Computed values

At the DFT-r2SCAN level, Ta<sub>6</sub>NiOs in Pm-3, #200 shows a formation energy of -0.22 eV per atom.
At the DFT-HSE06 level, ZnWN2 in R3m shows a theoretical least direct gap of 2.53 eV and a theoretical band gap with spin-orbit coupling of 0.59 eV.
At the DFT-r2SCAN level, Nb<sub>3</sub>Sb<sub>2</sub> in I4/mmm, #139 shows a volume of 20.9 Å³ per atom.
At the DFT-r2SCAN level, Gd3Bi3Cd2TeO13 in C2/m shows a formation energy of -2.08 eV per atom.
According to G₀W₀@r2SCAN, before the exciton, CaHgMo2O8 in I-4 has a theoretical band gap by G0W0, before the exciton of 3.60 eV.
At the DFT-r2SCAN level, the (10-10) TaRu<sub>7</sub> surface in P-6m2, #187 shows a surface energy of 2.81 J/m².
At the DFT-r2SCAN level, the (10-13) layered hexagonal MgMoN<sub>2</sub> surface shows a surface energy of 2.78 J/m².
At the DFT-r2SCAN level, KInMo3O8 in P63mc shows a bulk modulus of 58 GPa.
At the r2SCAN+rVV10 level, GdSc<sub>22</sub>CrTe<sub>12</sub>Se<sub>24</sub> in Pmm2, #25 (remark: the magnetic order is undecided) shows a largest atomic moment of 6.99 μB, a magnetisation of 0.03 T and a lead of parallel spins over the best other order of -6 meV per magnetic atom.
According to DFT-r2SCAN, TmWN<sub>3</sub> in C2/c, #15 has a static permittivity that screens a point charge of 14.4.
According to r2SCAN+rVV10, ThRu2Si2 in I4/mmm has a volume of 17.1 Å³ per atom.
According to DFT-r2SCAN, HgB4Se4 in P-3m1 has a shear modulus of 28 GPa and a Young's modulus of 67 GPa.
At the r2SCAN+rVV10 level, the (210) BaSe<sub>2</sub> surface in Pa-3, #205 shows a surface energy of 0.42 J/m².
According to DFT-r2SCAN, the (001) ScFe<sub>2</sub>Co<sub>4</sub>Pt<sub>9</sub> surface in P4/mmm, #123 has a surface energy of 2.00 J/m².
According to DFT-r2SCAN, KNbO<sub>3</sub> in P4mm, #99 has a density of 4.60 g/cm³ and a cohesive energy of 5.94 eV/atom. In the lab, KNbO3 (orthorhombic, Amm2) shows a density of 4.621 g/cm³ (single crystal).
According to DFT-r2SCAN, Si<sub>3</sub>N<sub>4</sub> in P2/m, #10 has a formation energy of -1.19 eV per atom. In the lab, Si3N4 (β, P63) shows a formation enthalpy of -827.8 kJ/mol.
According to DFT-r2SCAN, Ni<sub>3</sub>Pd<sub>2</sub>Au in P-1, #2 has a bulk modulus of 180 GPa.
According to DFT-r2SCAN, MnNiSi in P-62m has a formation energy of -0.52 eV per atom.
According to DFT-r2SCAN, Mn2Ir3Pd2 in I4/mmm has a largest atomic moment of 3.87 μB, a magnetisation of 0.00 T, a size of the spin polarisation at Fermi level of 0.00 % and a lead of parallel spins over the best other order of -203 meV per magnetic atom.
According to r2SCAN+rVV10, CsLi<sub>2</sub>Bi in Pmmn, #59 has a mean surface energy of the equilibrium shape of 0.36 J/m², a share of the equilibrium shape on its main form of face of 41 %, a flatness of the equilibrium shape of 1.21, an elongation of the equilibrium shape of 1, a sphericity of the equilibrium shape of 0.93 and a formation energy of a 5 nm particle of -0.524 eV per atom.
At the RPBE level, the (001) V<sub>2</sub>OsB<sub>2</sub> surface in Pmmn, #59 shows an adsorption energy of N by RPBE of -0.63 eV, an adsorption energy of SH by RPBE of -2.29 eV and an adsorption energy of N less that of SH by RPBE of 1.66 eV.
According to DFT-PBEsol, ZrNiAs in Pnma, #62 has a bulk modulus of 178 GPa.
At the DFT-r2SCAN level, CdGa<sub>2</sub>SiAs<sub>4</sub> in I-42m, #121 shows a net magnetic moment of 0.00 μB per atom.
According to r2SCAN, with the LDA for the positron, Cs<sub>2</sub>CeCuF<sub>6</sub> in Fm-3m, #225 has a positron lifetime in the perfect crystal of 180 ps.